Computed values

monoclinic HfO2 (010), 10.4 Å film
functional: PW91
remark: doubtful: the cell's symmetry or starting geometry may have kept it from a lower structure
ionization potential: 3.8 eV

MgZnF4, (100) film, about 13 Å thick ({110} on the underlying tetragonal axes), with Cl for the outermost F
functional: PBE
ionization potential: 6.9 eV